DFT results

Rb2HfMoN4 in #82
functional: HSE
calculated least direct gap: 3.04 eV
calculated band gap with spin-orbit coupling: 2.90 eV
calculated least direct gap with spin-orbit coupling: 3.02 eV

CuTh2(PO4)3 in #15
functional: r²SCAN
elastic constant (C44): 40.3 GPa
elastic constant (C55): 26.9 GPa
elastic constant (C66): 35.0 GPa
elastic constant (C15): 17.7 GPa
elastic constant (C25): -3.0 GPa
elastic constant (C35): -15.1 GPa